Calculated properties

With r2SCAN+rVV10, we obtain for the etch step (*NH)(*O)2SiF + HF(g) → (*O)2SiF2···*NH2 (HF adding across the Si-N back bond; NH in place of one of the site's O neighbours) on α-cristobalite SiO2(101) with 4.9 single silanols per nm² (1.63 nm² cell) (remark: not checked against measurements) an adsorption energy before reaction (negative if bound) of -0.50 eV, a reaction energy (from the separated reactants to the product) of -0.53 eV and a reaction energy (from the separated reactants to the product, at the best site found) of -0.62 eV.
Calculations on cubic (B1) AlN with 6.25% Be on the cation sublattice and 2.08% compensating vacancies on the N sublattice (σ = 0, single SQS configuration, Al45Be3N47) with r2SCAN (remark: not checked against measurements) yield a lattice constant a of 4.034 Å.